1. monoclinic hafnia (space group P2₁/c, #14), defect pair of an O vacancy and Ti substituting for Hf (V_O–Ti_Hf), charge -1, spin 1/2, on the O site with 3 Hf at a mean 2.08 Å, about C1 symmetry, nucleus: Hf with 6 O at 2.03 to 2.28 Å, 3.79 Å from the atom with the most spin: DD-PBE0 on HSE06 geometries (remark: hardly checked against measurements for such a metal; the isotropic part lacks core polarization) A_iso(¹⁷⁷Hf) -74.5 MHz, axial hyperfine constant b of hafnium-177 with A∥ = a + 2b -3.29 MHz